Computed values

| compound | symmetry | method | computed smallest direct band-gap energy E_g,dir [eV] |
|---|---|---|---|
| BeSO4 | I-4 | HSE06 | 9.35 |